| Crystal | Symmetry | Functional | Result |
|---|---|---|---|
| TaVO$_4$ | I4$_1$md | r²SCAN+rVV10 | net magnetic moment 0.33 μB/atom |
| Mg$_5$Cd$_{24}$SiSe$_{30}$ | C2 | HSEsol | computed band gap with spin-orbit coupling 0.73 eV; density 5.23 g/cm³; energy above competing phases 42 meV/atom |
| Ni2RhAu2Zn3Al | I4mm | r²SCAN | net magnetic moment 0.00 μB/atom |
| K$_{16}$PdTi$_{15}$S$_{40}$ | P1 | r²SCANh | volume 25.5 Å³/atom |